DFT results

HSE gives CSe2 (P6_3/mmc, No. 194) (at 4 GPa) (remark: doubtful: it includes the strain energy of another functional's geometry) an enthalpy relative to the P42/mnm structure of 813.7 meV/atom.